Simulation summary

formula  space group  case  theory  result  experimental value
CuLi12N6NaNi4  P-3m1  -  r2SCAN  cell volume per atom 11.1 Å3/atom  -
BTa3  P4_2/n  -  r2SCAN  E_form -0.38 eV atom⁻¹  -
GeRuTi4  I422  -  r2SCAN  net spin moment 0.00 μB/atom  -
germanium(IV) nitride  Pnma  -  r2SCAN  theoretical lowest direct bandgap 2.45 eV  -
In2O2Sn  Cmcm  -  r2SCAN+rVV10  net spin moment 0.00 μB/atom  -
Cu2Co3O4  Pca21  -  r2SCAN+U  site magnetic moment (max.) 2.46 μB; saturation magnetisation μ_0M_s 0.00 T; energy change from FM to the most stable non-FM ordering -50 meV per magnetic atom  -
Sr2In3N2  P21/m  -  r2SCAN  E_form -0.52 eV atom⁻¹  -
Ni3PdSb3  Cmcm  -  r2SCAN+rVV10  density 9.32 g/cm³; energy relative to competing phases 67 meV/atom; cohesion energy 4.17 eV atom⁻¹; DOS(EF) 0.47 per eV per atom  -
BaSr5As3  C2/c  -  r2SCAN  theoretical lowest direct bandgap 0.32 eV  -
Ac2I3N  Pbcn  -  DD-RSH-CAM with spin-orbit coupling  theoretical DD-RSH-CAM minimum direct gap minus fundamental gap 0.00 eV  -
N3NbSnSr  Pbcn  -  r2SCAN  net spin moment 0.00 μB/atom  -
perovskite strontium hafnium sulfide  -  -  r2SCANh  theoretical lowest direct bandgap 1.56 eV; theoretical energy gap including spin-orbit interaction 1.56 eV; density 5.28 g/cm³; energy relative to competing phases -20 meV/atom  -
Al2N5PZn2  Pna2_1  -  r2SCAN+rVV10  density 4.58 g/cm³; energy relative to competing phases -27 meV/atom; cohesion energy 4.90 eV atom⁻¹  -
GdHf4Fe5  P4/mmm  double counting: fixed, bands: r2scan, kelvin: 600  r2SCAN+DMFT at 600 K with a fixed double counting, paramagnetic  paramagnetic DMFT band gap 0.0 eV; mass enhancement m*/m from DFT+DMFT 1.30; Sommerfeld constant per formula unit calculated within DMFT 12.5 mJ/(mol K²); maximum persistent local magnetic moment along one axis in the paramagnetic state (DMFT) 0.30 μB; largest equal-time local moment ⟨m_z²⟩^(1/2) from dynamical mean-field theory (DMFT) 1.67 μB  -
Fe4HfSi2(1 2 0)  Pnnm  -  r2SCAN  surface energy per unit area 2.36 J/m²  -
LaN4ScSr3  P2_1/c  -  r2SCAN  cell volume per atom 19.7 Å3/atom  -
NbNi2O5  Cc  -  r2SCAN+U  E_form -1.88 eV atom⁻¹  -
Mg3SnO5  Cmcm  -  r2SCAN  net spin moment 0.00 μB/atom  -
α-PbO  P4/nmm  -  diffusion Monte Carlo on cohesion (with LDA's fixed nodes)  cohesive energy E_coh from diffusion quantum Monte Carlo 4.19 eV atom⁻¹  cohesive energy = 3.4214 eV per atom (red, 0 K)
KLaO6Tc2  R32  -  r2SCAN  E_form -2.29 eV atom⁻¹  -
HfO6SnZr  P-1  -  r2SCAN+rVV10  net spin moment 0.00 μB/atom  -
NiO6SiW  P312  -  r2SCAN+U  site magnetic moment (max.) 1.64 μB; saturation magnetisation μ_0M_s 0.00 T; energy change from FM to the most stable non-FM ordering -5 meV per magnetic atom  -
Zn3FeO4  Cmcm  -  r2SCAN+U  E_form -1.43 eV atom⁻¹  -
HfS5Zn3  Pm  -  r2SCAN+rVV10  density 4.86 g/cm³; energy relative to competing phases 99 meV/atom; cohesion energy 4.16 eV atom⁻¹  -
Mn3Sc2Si(0 1 0)  C2  -  r2SCAN  surface energy per unit area 1.72 J/m²  -
LaSbSiZn  Cmcm  -  r2SCAN+rVV10  density 5.50 g/cm³; energy relative to competing phases 217 meV/atom; cohesion energy 3.94 eV atom⁻¹; DOS(EF) 0.29 per eV per atom  -
Ni2TaSi  Imm2  -  r2SCAN  density 10.83 g/cm³; energy relative to competing phases 66 meV/atom; cohesion energy 6.05 eV atom⁻¹; DOS(EF) 0.54 per eV per atom  -
Fe6O12Te  R-3  -  r2SCAN  density 4.90 g/cm³; energy relative to competing phases 85 meV/atom; cohesion energy 4.87 eV atom⁻¹  -
CoFeO5V  Pnma  -  r2SCAN+U  shear modulus 41 GPa; E 109 GPa  -
BiSbCl8  Pnma  -  rev-vdW-DF2  density 3.45 g/cm³; energy relative to competing phases 23 meV/atom  -
PtIrBr7  C2221  -  r2SCAN+rVV10  density 6.66 g/cm³; energy relative to competing phases 24 meV/atom; cohesion energy 3.00 eV atom⁻¹  -
O6Ru2Zr  P2_1/c  -  r2SCAN  site magnetic moment (max.) 1.03 μB; saturation magnetisation μ_0M_s 0.00 T; absolute spin polarisation at the Fermi level 0.00 %; energy change from FM to the most stable non-FM ordering -44 meV per magnetic atom  -